According to transition-state theory on ωB97M-V//r2SCAN+rVV10, the reaction Ru(tmm)(CO)3 → Ru(tmm)(CO)2* + CO (Ru(tmm)(CO)3 = tricarbonyl(trimethylenemethane)ruthenium) on dried amorphous SiO2, with strained, exposed Si and 1.4 free OH per nm² (1.45 nm² cell, gas at 10 Pa) (remark: r2SCAN+rVV10 missed its lab check on sticking probabilities; a lower path may exist; one patch of a glass that a learned potential made; the slab has a lower form; with estimated vibrations) has a log10(r_net / s⁻¹) per site at 150 °C, competing reactions neglected of -13.2, a log10(r_net / s⁻¹) per site at 250 °C, competing reactions neglected of -10.9, a log10(r_net / s⁻¹) per site at 350 °C, competing reactions neglected of -9.3 and a log10(r_net / s⁻¹) per site at 450 °C, competing reactions neglected of -8.1.